Calculated properties

## RuP3O9 (space group P-1), single O ↔ P site swap, charge: 0
r²SCAN results
remark: ends as another defect, in which an exchanged atom lies far from the site that it was given
close anti-site pair energy: 11.12 eV

## HoCo2Ge2 (space group I4/mmm), (001) facet, a half layer of Ho termination above Ge
r²SCAN results
change in distance of the outermost Ho atoms from the slab midplane on relaxation: -0.47 Å

## Ba2P2TeO9 (space group P-1), Sb on Te's site, in the growth that favours it most
r2SCAN with HSE06 band edges results
formation energy (E_F = E_g/2): 0.17 eV

## zinc-blende GaP, diffusion of interstitial In, 1+ charge state
CCSD(T) embedded in RPA+ results
remark: The region's orbitals weren't clearly set apart from the rest in both structures, so the two regions may not be alike; The program warned of embedding_orbital_count_uncertain
3D migration barrier: 1.17 eV